{"compound": "m-HfO2 (100) slab in vacuum (P21/c, 5 cation layers)", "system": "clean slab", "method": "r2SCAN+rVV10", "remark": "not checked against measurements", "mean d(M–O_2c) on the lower-E_vac face [Å]": 2.03, "average Bader charge QB of oxygen with 2 neighbouring cations at the face where the vacuum level is lower [e]": -1.27, "mean d(M–O_3c) on the lower-E_vac face [Å]": 2.07, "average Bader charge QB of oxygen with 3 neighbouring cations at the face where the vacuum level is lower [e]": -1.29}
{"compound": "vacuum-separated Hf0.5Zr0.5O2 (210) slab containing 7 cation planes and constructed from the antipolar orthorhombic structure (space group Pbca)", "system": "indices in the a, b, c = 10.0, 5.2, 5.1 Å setting, Hf/Zr alternating plane by plane, adsorbate-free", "method": "r2SCAN+rVV10", "remark": "not checked against measurements", "mean d(M–O_2c) on the lower-E_vac face [Å]": 2.00, "average Bader charge QB of oxygen with 2 neighbouring cations at the face where the vacuum level is lower [e]": -1.25, "mean d(M–O_3c) on the lower-E_vac face [Å]": 2.11, "average Bader charge QB of oxygen with 3 neighbouring cations at the face where the vacuum level is lower [e]": -1.32}
{"compound": "a free-standing (001) film of 5 cation layers cut from anatase (I41/amd) TiO2", "system": "bare", "method": "r2SCAN+rVV10", "remark": "not checked against measurements", "⟨M–O⟩ bond length of 2-coordinated surface O atoms [Å]": 1.97, "Bader partial charge averaged over surface oxygen atoms bridging 2 cations [e]": -1.09, "⟨M–O⟩ bond length of 3-coordinated surface O atoms [Å]": 1.94, "Bader partial charge averaged over surface oxygen atoms bridging 3 cations [e]": -1.19}
{"compound": "unsupported 8-cation-layer (011) slab cleaved from ferroelectric o-ZrO2 (Pca21)", "system": "polar c axis, 1 O replaced by N on the positive surface and as many H⁺ adsorbed on the negative surface per 38 Å² cell", "method": "r2SCAN+rVV10", "remark": "not checked against measurements", "mean M–(μ_2-O) bond distance on the face with negative bound charge [Å]": 2.07, "mean atoms-in-molecules (AIM) charge per O atom bonded to 2 cations at the negative (P−) polar face [e]": -1.31, "mean M–(μ_3-O) bond distance on the face with negative bound charge [Å]": 2.13, "mean atoms-in-molecules (AIM) charge per O atom bonded to 3 cations at the negative (P−) polar face [e]": -1.32, "mean length of the bonds from OH to its 2 coordinating metal ions at the negative polar termination [Å]": 2.22, "avg. Bader partial charge of OH (bound to 2 cations, negative polar surface) [e]": -0.72}
{"compound": "5-cation-layer free-standing (100) slab of α-PbO2-structured GeO2 (Pbcn)", "system": "orientation given in the axes of a 4.3 × 5.3 × 4.8 Å cell, both faces clean", "method": "r2SCAN+rVV10", "remark": "not checked against measurements", "⟨M–O⟩ bond length of 2-coordinated surface O atoms [Å]": 1.79, "Bader partial charge averaged over surface oxygen atoms bridging 2 cations [e]": -1.16, "⟨M–O⟩ bond length of 3-coordinated surface O atoms [Å]": 1.89, "Bader partial charge averaged over surface oxygen atoms bridging 3 cations [e]": -1.29}